chalcopyrite CuInSe2 (#122), +2.4% biaxial strain parallel to (110), zero out-of-plane strain / PET-OMat-S (machine-learned potential) / lowest optical phonon at the zone centre (negative if imaginary) 56.34 cm⁻¹